Crystal & Symmetry & System & Theory & Hydrolysis reaction energy ΔE for H$_2$Te generation [eV per H₂O] \\
\hline
Cu3TiTe4 & P-43m & anion: Te & r2SCAN+rVV10 & -0.35 \\